Calculated properties

Crystal  Method  Remark  Result
reaction COH* → OH* + C* on Al/Cu-terminated η2-CuAl(001) (axes b < c < a)  harmonic transition-state theory on r²SCAN+rVV10//rev-vdW-DF2  the same calculation in rev-vdW-DF2 missed its lab check on barriers  log10 of the rate constant of the forward reaction in s⁻¹ at 200 °C 12.3; log10 of the rate constant of the forward reaction in s⁻¹ at 300 °C 12.4; log10 of the rate constant of the forward reaction in s⁻¹ at 400 °C 12.6; log10 of the reverse rate constant in s⁻¹ at 300 °C, per site at unit coverages -1.3
rearrangement of adsorbed Ta(CH3O)(NH2) to adsorbed Ta(CH3OH)(NH) on the N-terminated (10-11) surface of ε-TaN  harmonic transition-state theory on rev-vdW-DF2  this method missed its lab check on barriers  log10 of the rate constant of the forward reaction in s⁻¹ at 200 °C -4.7; log10 of the rate constant of the forward reaction in s⁻¹ at 300 °C -1.7; log10 of the rate constant of the forward reaction in s⁻¹ at 400 °C 0.4; lg(k_rev/s⁻¹) at 300 °C 8.7